Relaxed structures from a DFT study of Ag on Ta's site at the 1/2⟨111⟩ edge dislocation in Ta (Im-3m)

They can include metastable forms and reference structures, such as a clean host or a free molecule. Learned potentials proposed many of the starting structures, and made any amorphous part.

The defect in the dipole's cell (AgTa413), relaxed in PBEsol with the first 233 atoms held:
414
Lattice="32.7401 0 0 0.522 27.8847 -2.6796 0 0 8.0389" pbc="T T T"
Ta 11.855 17.828 -1.352
Ta 6.124 22.392 -1.351
Ta 9.01 22.459 -1.354
Ta 11.891 22.471 -1.352
Ta 3.021 26.77 -1.357
Ta 6.016 26.922 -1.368
Ta 8.977 27.024 -1.365
Ta 6.289 17.736 -1.341
Ta 9.064 17.816 -1.35
Ta 11.919 27.045 -1.347
Ta 14.866 26.98 -1.337
Ta 6.184 5.792 -0.051
Ta 9.29 5.956 -0.074
Ta 5.526 10.532 -0.064
Ta 8.22 10.731 -0.057
Ta 0.45 1.016 0.001
Ta 18.372 1.148 -0.014
Ta 3.452 1.175 -0.011
Ta 6.456 1.334 -0.024
Ta 15.372 1.312 -0.002
Ta 9.433 1.44 -0.022
Ta 12.394 1.43 0
Ta 24.4 5.441 -0.013
Ta 27.278 5.415 -0.011
Ta 30.16 5.448 -0.01
Ta 0.31 5.53 -0.017
Ta 21.514 5.519 -0.007
Ta 3.221 5.647 -0.031
Ta 18.609 5.633 0.006
Ta 15.654 5.775 0.022
Ta 32.836 10.195 -0.029
Ta 2.827 10.346 -0.049
Ta 16.301 10.52 0.037
Ta 13.612 10.721 0.035
Ta 10.917 10.816 -0.008
Ta 5.425 15.317 -0.012
Ta 8.166 15.443 -0.017
Ta 13.68 15.44 -0.005
Ta 10.923 15.487 -0.01
Ta 5.278 20.05 0.007
Ta 8.097 20.133 -0.005
Ta 13.757 20.134 -0.019
Ta 10.927 20.164 -0.012
Ta 5.075 24.625 -0.025
Ta 8.014 24.724 -0.022
Ta 13.852 24.733 -0.004
Ta 10.933 24.766 -0.014
Ta 12.561 5.95 0.053
Ta 7.46 8.271 1.176
Ta 10.058 8.4 1.231
Ta 26.304 3.124 1.326
Ta 29.222 3.143 1.336
Ta 23.382 3.18 1.318
Ta 32.152 3.226 1.341
Ta 20.44 3.291 1.316
Ta 2.375 3.358 1.334
Ta 17.459 3.445 1.331
Ta 5.379 3.523 1.317
Ta 14.437 3.62 1.349
Ta 8.407 3.675 1.308
Ta 11.422 3.705 1.332
Ta 26.337 7.727 1.329
Ta 29.168 7.74 1.324
Ta 23.509 7.775 1.338
Ta 31.992 7.807 1.313
Ta 2.052 7.918 1.29
Ta 4.8 8.064 1.252
Ta 4.556 12.866 1.307
Ta 7.261 13.045 1.297
Ta 10 13.134 1.318
Ta 7.211 17.77 1.335
Ta 9.994 17.827 1.328
Ta 12.784 17.816 1.326
Ta 4.193 22.325 1.336
Ta 7.087 22.419 1.327
Ta 9.971 22.469 1.326
Ta 12.85 22.462 1.329
Ta 4.022 26.824 1.318
Ta 15.854 26.941 1.343
Ta 7.006 26.964 1.311
Ta 9.959 27.041 1.319
Ta 12.899 27.032 1.338
Ta 20.7 7.869 1.353
Ta 17.931 8 1.388
Ta 15.235 8.176 1.435
Ta 15.479 12.982 1.357
Ta 12.756 13.113 1.352
Ta 4.455 17.65 1.35
Ta 12.629 8.385 1.503
Ta 4.202 5.692 2.644
Ta 7.202 5.856 2.614
Ta 10.363 5.958 2.646
Ta 1.011 10.242 2.645
Ta 3.728 10.404 2.624
Ta 6.424 10.602 2.617
Ta 9.121 10.777 2.63
Ta 1.449 1.067 2.677
Ta 4.454 1.229 2.664
Ta 16.371 1.258 2.674
Ta 7.45 1.376 2.654
Ta 13.385 1.398 2.68
Ta 10.42 1.453 2.664
Ta 25.359 5.426 2.667
Ta 28.238 5.42 2.67
Ta 22.477 5.488 2.669
Ta 31.122 5.47 2.668
Ta 1.277 5.566 2.659
Ta 19.581 5.592 2.681
Ta 16.645 5.724 2.694
Ta 13.601 5.907 2.734
Ta 17.199 10.456 2.713
Ta 14.51 10.66 2.716
Ta 11.815 10.803 2.696
Ta 3.613 15.205 2.676
Ta 6.336 15.366 2.664
Ta 14.595 15.405 2.675
Ta 9.084 15.467 2.664
Ta 11.843 15.481 2.672
Ta 6.216 20.083 2.682
Ta 9.04 20.15 2.671
Ta 11.871 20.161 2.666
Ta 3.096 24.533 2.661
Ta 6.058 24.664 2.655
Ta 8.988 24.746 2.66
Ta 14.828 24.707 2.678
Ta 11.906 24.763 2.67
Ta 8.321 8.349 3.827
Ta 5.696 8.124 3.917
Ta 27.276 3.122 4.009
Ta 21.424 3.248 3.995
Ta 24.357 3.154 4
Ta 30.196 3.165 4.017
Ta 0.395 3.265 4.02
Ta 3.371 3.411 4.008
Ta 18.457 3.39 4.005
Ta 6.389 3.582 3.99
Ta 15.448 3.561 4.022
Ta 9.412 3.696 3.997
Ta 12.428 3.689 4.02
Ta 27.281 7.724 4.008
Ta 0.189 7.84 3.988
Ta 21.633 7.833 4.026
Ta 24.45 7.754 4.015
Ta 30.111 7.757 4.001
Ta 2.975 7.963 3.957
Ta 10.906 8.393 4.021
Ta 2.755 12.745 3.994
Ta 5.456 12.93 3.983
Ta 8.17 13.087 3.979
Ta 10.92 13.139 4.009
Ta 13.668 13.081 4.038
Ta 5.37 17.695 4.024
Ta 8.136 17.797 4.011
Ta 10.925 17.831 4.008
Ta 13.711 17.797 4.004
Ta 5.159 22.36 4.012
Ta 8.049 22.442 4.005
Ta 13.809 22.446 4.009
Ta 10.931 22.473 4.006
Ta 2.019 26.716 4.007
Ta 5.021 26.875 3.994
Ta 16.845 26.896 4.022
Ta 7.993 26.998 3.992
Ta 10.939 27.048 4.005
Ta 13.882 27.01 4.021
Ta 18.849 7.953 4.055
Ta 16.126 8.109 4.093
Ta 13.497 8.335 4.184
Ta 17.372 1.202 5.349
Ta 5.456 1.284 5.339
Ta 8.444 1.413 5.335
Ta 26.318 5.417 5.347
Ta 29.198 5.43 5.35
Ta 23.439 5.462 5.347
Ta 32.085 5.498 5.346
Ta 2.246 5.605 5.333
Ta 5.189 5.74 5.317
Ta 8.249 5.922 5.276
Ta 1.921 10.292 5.318
Ta 4.627 10.466 5.299
Ta 7.32 10.672 5.3
Ta 10.018 10.806 5.327
Ta 7.25 15.409 5.342
Ta 10.004 15.482 5.346
Ta 12.814 20.15 5.343
Ta 9.983 20.16 5.349
Ta 4.088 24.581 5.337
Ta 7.038 24.697 5.336
Ta 9.961 24.76 5.342
Ta 32.195 0.968 5.363
Ta 2.45 1.121 5.352
Ta 11.407 1.449 5.353
Ta 14.378 1.357 5.36
Ta 20.549 5.554 5.356
Ta 17.63 5.677 5.368
Ta 14.644 5.837 5.394
Ta 11.507 5.959 5.377
Ta 18.097 10.394 5.388
Ta 15.404 10.589 5.397
Ta 12.712 10.77 5.39
Ta 4.518 15.263 5.351
Ta 12.762 15.465 5.354
Ta 4.345 20.013 5.374
Ta 7.156 20.11 5.358
Ta 12.879 24.753 5.352
Ta 9.189 8.391 6.52
Ta 3.892 8.011 6.624
Ta 6.586 8.191 6.572
Ta 25.331 3.135 6.682
Ta 28.249 3.129 6.692
Ta 22.405 3.211 6.675
Ta 31.172 3.193 6.699
Ta 1.382 3.31 6.697
Ta 19.451 3.338 6.679
Ta 4.373 3.466 6.682
Ta 16.456 3.501 6.696
Ta 7.401 3.637 6.664
Ta 10.419 3.708 6.684
Ta 13.432 3.663 6.708
Ta 25.393 7.737 6.691
Ta 28.225 7.728 6.686
Ta 22.569 7.802 6.701
Ta 31.052 7.78 6.677
Ta 1.123 7.877 6.66
Ta 19.771 7.909 6.722
Ta 3.656 12.804 6.67
Ta 6.357 12.991 6.659
Ta 14.575 13.037 6.719
Ta 9.083 13.117 6.666
Ta 11.839 13.132 6.7
Ta 17.023 8.051 6.76
Ta 14.357 8.252 6.83
Ta 11.758 8.401 6.805
Ta 25.492 17.121 -1.39
Ta 22.809 17.303 -1.402
Ta 20.109 17.492 -1.392
Ta 17.389 17.649 -1.374
Ta 14.634 17.768 -1.359
Ta 26.728 21.908 -1.369
Ta 23.584 22.033 -1.385
Ta 20.576 22.205 -1.367
Ta 17.655 22.335 -1.358
Ta 14.768 22.426 -1.351
Ta 23.835 26.519 -1.362
Ta 20.847 26.68 -1.354
Ta 28.177 17.097 -1.34
Ta 30.879 17.232 -1.306
Ta 0.832 17.427 -1.307
Ta 3.544 17.598 -1.324
Ta 30 21.979 -1.294
Ta 33.034 22.152 -1.325
Ta 3.227 22.286 -1.339
Ta 26.799 26.427 -1.345
Ta 29.763 26.477 -1.334
Ta 32.755 26.611 -1.344
Ta 17.845 26.846 -1.339
Ta 24.692 19.551 -0.22
Ta 22.078 19.769 -0.091
Ta 19.351 19.934 -0.062
Ta 27.268 0.837 -0.005
Ta 24.33 0.871 -0.022
Ta 30.214 0.892 0.004
Ta 21.37 0.987 -0.026
Ta 24.497 10.089 -0.009
Ta 27.283 10.057 -0.014
Ta 30.071 10.094 -0.017
Ta 21.731 10.192 0.003
Ta 19 10.336 0.021
Ta 27.296 14.734 -0.026
Ta 24.544 14.813 -0.037
Ta 30.035 14.811 0.013
Ta 21.821 14.958 -0.041
Ta 32.746 14.967 0.012
Ta 2.71 15.147 0
Ta 19.13 15.148 -0.023
Ta 16.419 15.311 -0.011
Ta 27.273 19.474 0.017
Ta 2.493 19.926 0.033
Ta 16.571 20.053 -0.032
Ta 25.777 24.166 -0.003
Ta 28.813 24.185 0.004
Ta 22.764 24.317 -0.017
Ta 31.84 24.319 0.002
Ta 2.105 24.483 -0.014
Ta 19.762 24.494 -0.005
Ta 16.788 24.64 0.002
Ta 32.506 19.771 0.067
Ta 29.859 19.562 0.156
Ta 26.362 12.407 1.323
Ta 29.123 12.427 1.33
Ta 23.609 12.481 1.32
Ta 31.869 12.53 1.331
Ta 20.883 12.626 1.333
Ta 1.852 12.688 1.319
Ta 18.179 12.797 1.345
Ta 26.38 17.049 1.283
Ta 23.676 17.222 1.269
Ta 21.01 17.434 1.29
Ta 18.294 17.597 1.298
Ta 15.554 17.734 1.316
Ta 27.959 21.937 1.336
Ta 24.602 21.951 1.28
Ta 1.276 22.199 1.349
Ta 21.555 22.156 1.302
Ta 18.621 22.299 1.316
Ta 15.728 22.4 1.325
Ta 27.784 26.423 1.345
Ta 24.83 26.472 1.322
Ta 30.76 26.517 1.343
Ta 21.848 26.619 1.324
Ta 1.021 26.665 1.331
Ta 18.844 26.791 1.337
Ta 29.061 17.143 1.359
Ta 31.777 17.297 1.375
Ta 1.733 17.489 1.368
Ta 31.046 22.051 1.372
Ag 25.519 19.42 2.516
Ta 22.891 19.71 2.548
Ta 25.453 14.769 2.643
Ta 22.731 14.912 2.64
Ta 20.234 19.888 2.616
Ta 17.495 20.016 2.643
Ta 23.792 24.236 2.65
Ta 25.311 0.849 2.663
Ta 28.247 0.844 2.68
Ta 22.36 0.941 2.654
Ta 31.202 0.927 2.685
Ta 19.374 1.093 2.661
Ta 25.423 10.072 2.668
Ta 28.212 10.063 2.666
Ta 30.995 10.124 2.66
Ta 22.649 10.152 2.678
Ta 19.905 10.285 2.694
Ta 28.203 14.765 2.668
Ta 30.939 14.857 2.694
Ta 0.905 15.029 2.686
Ta 20.027 15.088 2.652
Ta 17.323 15.259 2.665
Ta 0.658 19.826 2.734
Ta 3.413 19.971 2.704
Ta 14.696 20.112 2.657
Ta 26.795 24.151 2.687
Ta 29.816 24.221 2.69
Ta 20.757 24.437 2.672
Ta 32.842 24.376 2.677
Ta 17.771 24.597 2.682
Ta 28.127 19.509 2.776
Ta 30.737 19.639 2.796
Ta 24.528 12.45 3.997
Ta 27.285 12.403 4.002
Ta 30.041 12.453 4.009
Ta 21.79 12.577 4.004
Ta 32.781 12.577 4.008
Ta 19.08 12.74 4.021
Ta 16.38 12.921 4.032
Ta 24.59 17.146 3.971
Ta 27.305 17.075 3.995
Ta 29.981 17.183 4.04
Ta 21.911 17.375 3.957
Ta 2.639 17.546 4.042
Ta 19.2 17.544 3.978
Ta 16.473 17.693 3.991
Ta 25.686 21.926 3.966
Ta 22.561 22.099 3.969
Ta 32.043 22.105 4.047
Ta 2.254 22.243 4.025
Ta 19.586 22.259 4
Ta 16.692 22.37 4.004
Ta 25.819 26.447 4.003
Ta 28.772 26.447 4.028
Ta 22.849 26.56 3.999
Ta 31.752 26.559 4.02
Ta 19.844 26.735 4.011
Ta 32.677 17.36 4.056
Ta 28.953 21.936 4.054
Ta 23.845 19.653 5.155
Ta 26.289 0.837 5.348
Ta 23.346 0.9 5.336
Ta 20.374 1.035 5.337
Ta 26.351 10.059 5.346
Ta 29.142 10.075 5.344
Ta 31.917 10.157 5.336
Ta 23.629 14.841 5.325
Ta 26.365 14.762 5.332
Ta 20.924 15.029 5.326
Ta 18.226 15.203 5.34
Ta 26.443 19.459 5.272
Ta 21.178 19.832 5.271
Ta 18.426 19.979 5.318
Ta 15.633 20.085 5.334
Ta 24.794 24.209 5.343
Ta 21.765 24.373 5.35
Ta 29.231 0.865 5.361
Ta 23.57 10.119 5.355
Ta 20.816 10.236 5.368
Ta 29.126 14.778 5.366
Ta 31.843 14.909 5.373
Ta 1.806 15.087 5.363
Ta 15.506 15.36 5.352
Ta 1.573 19.878 5.403
Ta 27.796 24.168 5.36
Ta 30.819 24.26 5.37
Ta 1.106 24.428 5.352
Ta 18.762 24.549 5.358
Ta 15.805 24.677 5.361
Ta 29.007 19.518 5.49
Ta 31.617 19.705 5.454
Ta 25.444 12.426 6.678
Ta 28.205 12.406 6.685
Ta 22.699 12.525 6.681
Ta 30.956 12.488 6.69
Ta 0.947 12.63 6.683
Ta 19.981 12.685 6.696
Ta 17.279 12.857 6.707

The defect in the dipole's cell (AgTa413), relaxed in PBEsol with the first 233 atoms held:
414
Lattice="32.7401 0 0 0.522 27.8847 -2.6796 0 0 8.0389" pbc="T T T"
Ta 11.855 17.828 -1.352
Ta 14.636 17.769 -1.359
Ta 14.77 22.425 -1.352
Ta 9.01 22.459 -1.354
Ta 11.891 22.471 -1.352
Ta 6.016 26.922 -1.368
Ta 8.977 27.024 -1.365
Ta 6.289 17.736 -1.341
Ta 9.064 17.816 -1.35
Ta 11.919 27.045 -1.347
Ta 14.866 26.98 -1.337
Ta 6.184 5.792 -0.051
Ta 9.29 5.956 -0.074
Ta 5.526 10.532 -0.064
Ta 8.22 10.731 -0.057
Ta 18.372 1.148 -0.014
Ta 3.452 1.175 -0.011
Ta 6.456 1.334 -0.024
Ta 15.372 1.312 -0.002
Ta 9.433 1.44 -0.022
Ta 12.394 1.43 0
Ta 24.4 5.441 -0.013
Ta 30.16 5.448 -0.01
Ta 0.31 5.53 -0.017
Ta 21.514 5.519 -0.007
Ta 3.221 5.647 -0.031
Ta 18.609 5.633 0.006
Ta 15.654 5.775 0.022
Ta 24.496 10.09 -0.008
Ta 27.282 10.057 -0.012
Ta 30.071 10.093 -0.016
Ta 21.73 10.191 0.004
Ta 32.836 10.195 -0.029
Ta 2.827 10.346 -0.049
Ta 18.999 10.337 0.022
Ta 16.301 10.52 0.037
Ta 13.612 10.721 0.035
Ta 10.917 10.816 -0.008
Ta 5.425 15.317 -0.012
Ta 16.416 15.313 -0.011
Ta 8.166 15.443 -0.017
Ta 13.68 15.44 -0.005
Ta 10.923 15.487 -0.01
Ta 8.097 20.133 -0.005
Ta 13.757 20.134 -0.019
Ta 16.574 20.053 -0.031
Ta 10.927 20.164 -0.012
Ta 8.014 24.724 -0.022
Ta 13.852 24.733 -0.004
Ta 10.933 24.766 -0.014
Ta 12.561 5.95 0.053
Ta 7.46 8.271 1.176
Ta 10.058 8.4 1.231
Ta 20.44 3.291 1.316
Ta 2.375 3.358 1.334
Ta 17.459 3.445 1.331
Ta 5.379 3.523 1.317
Ta 14.437 3.62 1.349
Ta 8.407 3.675 1.308
Ta 11.422 3.705 1.332
Ta 26.337 7.727 1.329
Ta 29.168 7.74 1.324
Ta 23.509 7.775 1.338
Ta 31.992 7.807 1.313
Ta 2.052 7.918 1.29
Ta 4.8 8.064 1.252
Ta 20.884 12.626 1.33
Ta 1.853 12.686 1.319
Ta 18.179 12.797 1.345
Ta 4.556 12.866 1.307
Ta 7.261 13.045 1.297
Ta 10 13.134 1.318
Ta 15.557 17.735 1.316
Ta 7.211 17.77 1.335
Ta 9.994 17.827 1.328
Ta 12.784 17.816 1.326
Ta 7.087 22.419 1.327
Ta 15.732 22.398 1.326
Ta 9.971 22.469 1.326
Ta 12.85 22.462 1.329
Ta 15.854 26.941 1.343
Ta 7.006 26.964 1.311
Ta 9.959 27.041 1.319
Ta 12.899 27.032 1.338
Ta 20.7 7.869 1.353
Ta 17.931 8 1.388
Ta 15.235 8.176 1.435
Ta 15.479 12.982 1.357
Ta 12.756 13.113 1.352
Ta 12.629 8.385 1.503
Ta 4.202 5.692 2.644
Ta 7.202 5.856 2.614
Ta 10.363 5.958 2.646
Ta 1.011 10.242 2.645
Ta 3.728 10.404 2.624
Ta 6.424 10.602 2.617
Ta 9.121 10.777 2.63
Ta 4.454 1.229 2.664
Ta 16.371 1.258 2.674
Ta 7.45 1.376 2.654
Ta 13.385 1.398 2.68
Ta 10.42 1.453 2.664
Ta 25.359 5.426 2.667
Ta 28.238 5.42 2.67
Ta 22.477 5.488 2.669
Ta 31.122 5.47 2.668
Ta 1.277 5.566 2.659
Ta 19.581 5.592 2.681
Ta 16.645 5.724 2.694
Ta 13.601 5.907 2.734
Ta 25.423 10.071 2.669
Ta 28.213 10.061 2.667
Ta 30.996 10.12 2.661
Ta 22.649 10.151 2.679
Ta 19.905 10.285 2.695
Ta 17.199 10.456 2.713
Ta 14.51 10.66 2.716
Ta 11.815 10.803 2.696
Ta 17.322 15.259 2.665
Ta 6.336 15.366 2.664
Ta 14.595 15.405 2.675
Ta 9.084 15.467 2.664
Ta 11.843 15.481 2.672
Ta 9.04 20.15 2.671
Ta 14.699 20.112 2.657
Ta 11.871 20.161 2.666
Ta 8.988 24.746 2.66
Ta 14.828 24.707 2.678
Ta 11.906 24.763 2.67
Ta 8.321 8.349 3.827
Ta 5.696 8.124 3.917
Ta 3.371 3.411 4.008
Ta 18.457 3.39 4.005
Ta 6.389 3.582 3.99
Ta 15.448 3.561 4.022
Ta 9.412 3.696 3.997
Ta 12.428 3.689 4.02
Ta 27.281 7.724 4.008
Ta 0.189 7.84 3.988
Ta 21.633 7.833 4.026
Ta 24.45 7.754 4.015
Ta 30.111 7.757 4.001
Ta 2.975 7.963 3.957
Ta 10.906 8.393 4.021
Ta 2.755 12.745 3.994
Ta 19.079 12.739 4.021
Ta 5.456 12.93 3.983
Ta 16.379 12.921 4.033
Ta 8.17 13.087 3.979
Ta 10.92 13.139 4.009
Ta 13.668 13.081 4.038
Ta 16.476 17.695 3.991
Ta 8.136 17.797 4.011
Ta 10.925 17.831 4.008
Ta 13.711 17.797 4.004
Ta 8.049 22.442 4.005
Ta 13.809 22.446 4.009
Ta 10.931 22.473 4.006
Ta 16.845 26.896 4.022
Ta 7.993 26.998 3.992
Ta 10.939 27.048 4.005
Ta 13.882 27.01 4.021
Ta 18.849 7.953 4.055
Ta 16.126 8.109 4.093
Ta 13.497 8.335 4.184
Ta 17.372 1.202 5.349
Ta 5.456 1.284 5.339
Ta 8.444 1.413 5.335
Ta 26.318 5.417 5.347
Ta 29.198 5.43 5.35
Ta 23.439 5.462 5.347
Ta 32.085 5.498 5.346
Ta 2.246 5.605 5.333
Ta 5.189 5.74 5.317
Ta 8.249 5.922 5.276
Ta 26.352 10.06 5.348
Ta 29.143 10.073 5.346
Ta 31.918 10.155 5.336
Ta 1.921 10.292 5.318
Ta 4.627 10.466 5.299
Ta 7.32 10.672 5.3
Ta 10.018 10.806 5.327
Ta 18.225 15.203 5.339
Ta 7.25 15.409 5.342
Ta 10.004 15.482 5.346
Ta 12.814 20.15 5.343
Ta 15.638 20.085 5.333
Ta 9.983 20.16 5.349
Ta 7.038 24.697 5.336
Ta 9.961 24.76 5.342
Ta 11.407 1.449 5.353
Ta 14.378 1.357 5.36
Ta 20.549 5.554 5.356
Ta 17.63 5.677 5.368
Ta 14.644 5.837 5.394
Ta 11.507 5.959 5.377
Ta 23.571 10.117 5.355
Ta 20.815 10.236 5.369
Ta 18.097 10.394 5.388
Ta 15.404 10.589 5.397
Ta 12.712 10.77 5.39
Ta 4.518 15.263 5.351
Ta 15.508 15.362 5.352
Ta 12.762 15.465 5.354
Ta 7.156 20.11 5.358
Ta 15.805 24.675 5.359
Ta 12.879 24.753 5.352
Ta 9.189 8.391 6.52
Ta 3.892 8.011 6.624
Ta 6.586 8.191 6.572
Ta 1.382 3.31 6.697
Ta 19.451 3.338 6.679
Ta 4.373 3.466 6.682
Ta 16.456 3.501 6.696
Ta 7.401 3.637 6.664
Ta 10.419 3.708 6.684
Ta 13.432 3.663 6.708
Ta 25.393 7.737 6.691
Ta 28.225 7.728 6.686
Ta 22.569 7.802 6.701
Ta 31.052 7.78 6.677
Ta 1.123 7.877 6.66
Ta 19.771 7.909 6.722
Ta 19.98 12.682 6.695
Ta 3.656 12.804 6.67
Ta 17.279 12.858 6.708
Ta 6.357 12.991 6.659
Ta 14.575 13.037 6.719
Ta 9.083 13.117 6.666
Ta 11.839 13.132 6.7
Ta 17.023 8.051 6.76
Ta 14.357 8.252 6.83
Ta 11.758 8.401 6.805
Ta 25.498 17.117 -1.405
Ta 22.805 17.298 -1.411
Ta 20.113 17.491 -1.396
Ta 17.393 17.649 -1.373
Ta 26.615 21.946 -1.448
Ta 23.546 22.049 -1.399
Ta 20.573 22.206 -1.374
Ta 17.657 22.33 -1.361
Ta 23.822 26.537 -1.363
Ta 29.771 26.489 -1.354
Ta 20.833 26.685 -1.352
Ta 3.019 26.769 -1.358
Ta 28.191 17.097 -1.331
Ta 30.89 17.213 -1.296
Ta 0.841 17.422 -1.295
Ta 3.547 17.599 -1.32
Ta 29.959 21.967 -1.287
Ta 33.021 22.148 -1.314
Ta 3.223 22.285 -1.336
Ta 6.123 22.392 -1.35
Ta 26.806 26.432 -1.349
Ta 32.751 26.6 -1.344
Ta 17.84 26.846 -1.34
Ta 24.724 19.539 -0.203
Ta 27.302 19.522 -0.059
Ta 22.089 19.775 -0.098
Ta 19.363 19.929 -0.059
Ta 27.271 0.841 -0.011
Ta 24.33 0.88 -0.022
Ta 30.215 0.894 -0.001
Ta 0.447 1.013 -0.002
Ta 21.366 0.99 -0.023
Ta 27.279 5.417 -0.011
Ta 24.541 14.804 -0.046
Ta 27.285 14.754 -0.016
Ta 30.034 14.804 0.019
Ta 21.829 14.965 -0.04
Ta 32.75 14.956 0.017
Ta 2.712 15.145 0.003
Ta 19.128 15.145 -0.027
Ta 2.493 19.925 0.041
Ta 5.279 20.05 0.008
Ta 25.765 24.203 -0.031
Ta 28.799 24.233 -0.032
Ta 22.756 24.321 -0.022
Ta 31.803 24.292 0.002
Ta 2.094 24.476 -0.013
Ta 19.751 24.496 -0.009
Ta 5.074 24.625 -0.024
Ta 16.784 24.638 0.001
Ta 32.508 19.762 0.091
Ta 29.894 19.523 0.192
Ta 26.304 3.126 1.329
Ta 29.222 3.143 1.333
Ta 23.383 3.179 1.32
Ta 32.154 3.227 1.339
Ta 26.363 12.409 1.322
Ta 29.121 12.424 1.332
Ta 23.611 12.482 1.319
Ta 31.869 12.522 1.333
Ta 26.399 17.097 1.286
Ta 23.701 17.224 1.276
Ta 21.01 17.428 1.276
Ta 18.303 17.599 1.301
Ta 24.549 21.97 1.256
Ag 27.799 21.978 1.321
Ta 21.544 22.155 1.297
Ta 4.193 22.325 1.338
Ta 18.622 22.293 1.315
Ta 27.788 26.416 1.33
Ta 24.831 26.477 1.325
Ta 30.75 26.496 1.33
Ta 21.839 26.626 1.324
Ta 1.01 26.655 1.331
Ta 4.018 26.822 1.317
Ta 18.839 26.792 1.336
Ta 29.087 17.121 1.374
Ta 31.786 17.272 1.382
Ta 1.742 17.482 1.379
Ta 4.457 17.649 1.351
Ta 31.021 22.008 1.397
Ta 1.274 22.191 1.355
Ta 25.595 19.486 2.473
Ta 25.453 14.778 2.639
Ta 22.731 14.906 2.635
Ta 20.028 15.087 2.648
Ta 22.987 19.713 2.556
Ta 20.28 19.882 2.607
Ta 17.508 20.014 2.643
Ta 22.356 0.944 2.656
Ta 25.311 0.852 2.66
Ta 28.252 0.852 2.673
Ta 31.205 0.922 2.683
Ta 1.448 1.064 2.677
Ta 19.37 1.094 2.662
Ta 28.205 14.76 2.676
Ta 30.944 14.839 2.702
Ta 0.911 15.02 2.692
Ta 3.614 15.204 2.677
Ta 0.673 19.822 2.749
Ta 3.415 19.971 2.709
Ta 6.216 20.083 2.683
Ta 26.773 24.218 2.687
Ta 29.806 24.221 2.688
Ta 23.774 24.262 2.651
Ta 20.745 24.441 2.666
Ta 32.821 24.355 2.675
Ta 3.088 24.531 2.662
Ta 17.767 24.595 2.679
Ta 6.057 24.664 2.654
Ta 28.181 19.531 2.752
Ta 30.765 19.58 2.854
Ta 25.613 21.941 3.943
Ta 27.276 3.121 4.009
Ta 21.425 3.246 3.995
Ta 24.359 3.151 4.001
Ta 30.195 3.161 4.015
Ta 0.394 3.263 4.019
Ta 24.526 12.448 3.998
Ta 27.282 12.404 4.005
Ta 30.039 12.447 4.014
Ta 21.79 12.573 4.005
Ta 32.78 12.572 4.009
Ta 27.295 17.088 3.993
Ta 24.598 17.171 3.953
Ta 21.909 17.368 3.952
Ta 2.64 17.544 4.05
Ta 19.21 17.548 3.972
Ta 5.37 17.696 4.024
Ta 22.54 22.112 3.966
Ta 32.022 22.087 4.049
Ta 2.245 22.243 4.028
Ta 19.593 22.25 3.989
Ta 5.159 22.361 4.013
Ta 16.694 22.365 4.003
Ta 28.768 26.438 4.006
Ta 25.807 26.475 4.009
Ta 22.835 26.574 4
Ta 31.76 26.56 4.019
Ta 2.018 26.715 4.007
Ta 19.836 26.738 4.011
Ta 5.018 26.874 3.994
Ta 29.986 17.15 4.064
Ta 32.682 17.35 4.07
Ta 28.97 21.954 4.104
Ta 26.464 19.489 5.195
Ta 23.862 19.651 5.193
Ta 26.291 0.847 5.344
Ta 23.343 0.905 5.333
Ta 20.369 1.04 5.337
Ta 26.367 14.761 5.33
Ta 23.634 14.851 5.311
Ta 20.929 15.028 5.323
Ta 21.188 19.832 5.274
Ta 18.437 19.974 5.312
Ta 24.772 24.228 5.33
Ta 27.785 24.168 5.347
Ta 21.747 24.387 5.342
Ta 4.086 24.58 5.338
Ta 29.232 0.86 5.357
Ta 32.194 0.964 5.36
Ta 2.45 1.119 5.353
Ta 29.12 14.778 5.369
Ta 31.848 14.894 5.383
Ta 1.81 15.086 5.366
Ta 1.576 19.878 5.416
Ta 4.345 20.014 5.377
Ta 30.801 24.251 5.364
Ta 1.092 24.422 5.35
Ta 18.755 24.547 5.355
Ta 29.016 19.512 5.526
Ta 31.623 19.702 5.49
Ta 25.331 3.136 6.684
Ta 28.249 3.129 6.689
Ta 22.404 3.213 6.676
Ta 31.173 3.191 6.696
Ta 25.444 12.423 6.678
Ta 28.203 12.41 6.688
Ta 22.699 12.525 6.68
Ta 30.956 12.48 6.693
Ta 0.948 12.627 6.684
